Simulation summary

formula, space group, theory, formation enthalpy [eV atom⁻¹]
Ag3TiTe4, P-43m, r2SCAN+rVV10, -0.3